We ran RPBE//rev-vdW-DF2 on HCO on Ru(101̄5) precovered with 1.8 ethylbenzene molecules per nm² (1.69 nm² cell, PhEt: ethylbenzene) (remark: the same calculation in rev-vdW-DF2 missed its lab check on clean surfaces) and found that its energy of formation from CH₄(g), H₂O(g) and H₂(g) is 1.42 eV.
When extra O atom at an interstitial site near the SiO₂/Si₃N₄ interface (0.5 Å into the amorphous SiO2 from interface 2, bonded to 2 Si at charge +2, bonded to 2 Si at charge -2, Fermi level at the VBM of amorphous Si3N4, against O2 molecules) is calculated with HISS (remark: one site in one model; its depth differs with its charge; not checked against measurements), the E_form(q = -2) is 4.23 eV.
We ran HSE06 on a near-interface V_Si at SiO₂/relaxed Si₀.₂₅Ge₀.₇₅(001) (0.2 Å into the amorphous SiO2 from interface 1, at a site bonded to 2 O + 2 Si, Fermi level at the VBM of Si0.25Ge0.75, against Si) (remark: one site in one model; not checked against measurements) and found that its E_form(q = 0) is 1.77 eV.
When O interstitial near the amorphous HfO₂/amorphous In₂O₃ interface (3.0 Å into the amorphous HfO2 from interface 2, bonded to 3 Hf + 1 O at charge 0, bonded to 3 Hf at charge -2, Fermi level at the VBM of amorphous In2O3, against O2 molecules) is calculated with r2SCAN (remark: one site in one model; not checked against measurements), the E_form(q = 0) is 0.53 eV, the E_form(q = -1) is 1.77 eV and the E_form(q = -2) is 2.67 eV.
We ran RPBE//rev-vdW-DF2 on SiICH₃ adsorbed on Si-terminated ZrSi₂(021) (c < a < b) (remark: the same calculation in rev-vdW-DF2 missed its lab check) and found that its E_form using CH₄, SiH₄, HI and H₂ gases as references is -0.72 eV.
We ran optB88-vdW//rev-vdW-DF2 on cyclo[CH2CH2CHCHCH] adsorbed on Rh(100) (remark: the same calculation in rev-vdW-DF2 missed its lab check) and found that its formation energy with CH₄(g) and H₂(g) as reference states is 3.41 eV.
When SiHI₂* on Si-terminated tetragonal WSi₂(112) precovered with 14.5 Si*/nm² (1.24 nm² cell) is calculated with optB88-vdW//rev-vdW-DF2 (remark: the same calculation in rev-vdW-DF2 missed its lab check on clean surfaces; an adsorbed state may be short-lived; the search may have missed a lower arrangement of the layer), the energy of formation from HI(g), SiH₄(g) and H₂(g) is -2.83 eV and the adsorption energy relative to that on the clean surface (positive = destabilized) is -0.03 eV.
When surface-bound Ir(CH₃C(O)CHC(CH₂)O) on iridium (100) is calculated with RPBE//rev-vdW-DF2 (remark: the same calculation in rev-vdW-DF2 missed its lab check), the formation energy ΔEf with respect to solid iridium and gaseous CH₄, H₂O and H₂ is 6.89 eV.
When H_i near the SiO₂/Si₀.₅Ge₀.₅(001) interface, Si₀.₅Ge₀.₅ coherently strained to Si (0.4 Å into the amorphous SiO2 from interface 2, bonded to 1 Si at charge +1, bonded to 1 Si at charge -1, Fermi level at the VBM of Si0.5Ge0.5, against H2 molecules) is calculated with r2SCAN (remark: one site in one model; its rebonding leaves an atom further out short of a bond; not checked against measurements), the E_form(q = 0) is 1.19 eV.
We ran RPBE//rev-vdW-DF2 on CHC adsorbed on Ni-terminated δ-Ni2Si(100) (axes b < a < c) precovered with 15.3 Si per nm² (1.05 nm² cell) (remark: the same calculation in rev-vdW-DF2 missed its lab check on clean surfaces) and found that its formation energy with CH₄(g) and H₂(g) as reference states is 3.55 eV and its adsorption energy relative to that on the clean surface (positive = destabilized) is -0.25 eV.
We ran HSE06 on a near-interface H interstitial at SiO₂ on GaN(11̄00) (1.3 Å into the GaN from interface 2, bonded to 1 N at charge +1, bonded to 3 Ga at charge -1, Fermi level at the VBM of GaN, against H2 molecules) (remark: one site in one model; its depth differs with its charge; not checked against measurements) and found that its E_form(q = -1) is 4.96 eV.
We ran rev-vdW-DF2 on c-CH₂CH₂CHCHCH₂CHCHCH/Pt(111) (remark: this method missed its lab check) and found that its formation energy with CH₄(g) and H₂(g) as reference states is 6.10 eV.
We ran r2SCAN+rVV10 on interstitially incorporated H close to where an amorphous Al₂O₃ film meets a single layer of MoS₂ (0.4 Å into the monolayer MoS2 from interface 2, bonded to 1 S at charge +1, bonded to 1 S at charge -1, Fermi level at the VBM of monolayer MoS2, against H2 molecules) (remark: one site in one model; not checked against measurements) and found that its E_form(q = +1) is 0.14 eV, its E_form(q = 0) is 1.48 eV and its E_form(q = -1) is 3.01 eV.
We ran RPBE//rev-vdW-DF2 on Mo(cyclo[CCHCHCHCH])Cp adsorbed on Mo/Si-terminated tetragonal MoSi2(110) (remark: the same calculation in rev-vdW-DF2 missed its lab check; an adsorbate's ring lies on the surface, and has nearly left its metal) and found that its energy of formation from Mo(s), CH₄(g) and H₂(g) is 12.83 eV.
When interstitial H near the monoclinic ZrO₂(001)/amorphous SiO₂ interface (0.4 Å into the amorphous SiO2 from interface 1, bonded to 1 O at charge +1, bonded to 2 Zr at charge -1, Fermi level at the VBM of monoclinic ZrO2, against H2 molecules) is calculated with r2SCAN (remark: one site in one model; its depth differs with its charge; not checked against measurements), the E_form(q = -1) is 3.98 eV.
When O vacancy in the vicinity of the a-SiO₂/a-Y₂O₃ interface (3.0 Å into the amorphous SiO2 from interface 1, at a site bonded to 2 Si, Fermi level at the VBM of amorphous Y2O3, against O2 molecules) is calculated with HSE06 (remark: one site in one model; not checked against measurements), the E_form(q = +1) is 4.12 eV and the E_form(q = 0) is 4.68 eV.